| Crystal | Symmetry | Method | Remark | Result |
|---|---|---|---|---|
| monoclinic C6H4N2Se | P21/c | LDA | doubtful | harmonic mean of the directional hole effective masses 3.658 m0 |
| trigonal Ba3Mn2FeO9 | P3m1 | HSE06 | - | calculated E_g 0.00 eV |